[DFT-PBEsol] As4Bi3Pt4Sb (R3): cell volume per atom = 21.1 Å^3/atom